According to r²SCAN, monoclinic LiPd$_{2}$F$_{5}$ in Cc has a D$_{calc}$ of 5.18 g/cm3, a ΔE vs. competing phases of 26 meV atom⁻¹ and a cohesive energy (E$_{coh}$) of 3.60 eV per atom.

According to r2SCAN+U, rhombohedral CoMnFeRuO$_{6}$ in R3 has a site magnetic moment (max.) of 3.94 Bohr magnetons, a magnetisation μ$_{0M}$ of 0.00 T and a lowest energy among non-FM spin configurations, referenced to FM of -15.5 meV per magnetic atom.